With DFT (PBEsol), we obtain for RhCuAl2 in P4/mmm a C13 of 141.6 GPa, a C33 of 201.7 GPa, a C44 of 108.1 GPa, a Poisson's ratio (Hill) of 0.312, a polycrystalline longitudinal sound velocity of 6.091 km/s and a transverse sound velocity vt of the polycrystalline aggregate of 3.182 km/s.